Crystal; Case; Method; Remark; Result
antipolar Pbca phase of HfO2 with 6.25% Si substitution on the cation sublattice; epitaxially strained to the (001) plane of the polar phase at -2% biaxial strain, in its own lowest-energy orientation, single Hf30Si2O64 SQS; r²SCAN+rVV10; -; "effective coordination number of Si 4.7; mean bond length of Si 1.760 Å; effective coordination number of Hf 6.8; mean bond length of Hf 2.121 Å; effective coordination number of O 3.2; mean bond length of O 2.079 Å"
Si-doped tetragonal ZrO2 (P42/nmc) with 6.25% of the cation sites substituted; epitaxially strained to the (111) plane of the polar phase at -3% biaxial strain, in its own lowest-energy orientation, single Zr30Si2O64 SQS; r²SCAN+rVV10; the tetragonal cell is distorted, and is tetragonal only on average; "effective coordination number of Si 4.0; mean bond length of Si 1.668 Å; effective coordination number of Zr 6.4; mean bond length of Zr 2.133 Å; effective coordination number of O 3.0; mean bond length of O 2.073 Å"